crystal, symmetry, system, theory, remark, Zn-Ge bond length (4 nearest Ge atoms) [Å], interatomic distance r between Zn and its 5th–10th closest Ge atoms [Å]
diamond-cubic Ge, Fd-3m, "interstitial Zn, neutral", PBEsol, "from a small supercell, whose images affect the defect strongly", 2.58, 2.88